DFT results

At the Meep, on r2SCAN level, LaScNi2Si2 (lanthanum scandium nickel silicide) (P-3m1) shows a contrast of the mask's dense lines of 94.3 % and a mask's difference in best focus between two pitches of 8.1 nm.
According to Meep, on r2SCAN, LaScCu2Si2 (P-3m1) has a contrast of the mask's dense lines of 92.6 % and a mask's difference in best focus between two pitches of 9.6 nm.
At the Meep, on r2SCAN level, Pd3Bi2Se2 (C2/m) shows a contrast of the mask's dense lines of 95.0 % and a mask's difference in best focus between two pitches of 9.6 nm.
At the Meep, on r2SCAN level, Th2Au3Al4Si2 (thorium gold aluminum silicide) (Cmmm) shows a contrast of the mask's dense lines of 93.0 % and a mask's difference in best focus between two pitches of 10.1 nm.
At the Meep, on r2SCAN level, Sr7Tl3N2 (strontium thallium nitride) (Cmmm) shows a contrast of the mask's dense lines of 95.8 % and a mask's difference in best focus between two pitches of 13.8 nm.
According to Meep, on r2SCAN, Y6As5 (yttrium arsenide) (C2/m) has a contrast of the mask's dense lines of 95.2 % and a mask's difference in best focus between two pitches of 6.7 nm.
At the Meep, on r2SCAN level, TiVW2 (Immm) shows a contrast of the mask's dense lines of 90.8 % and a mask's difference in best focus between two pitches of 14.1 nm.